{"compound": "Sc3InN4", "space_group": "#221", "method": "GGA-PBE", "volume [Å^3/atom]": 11.9}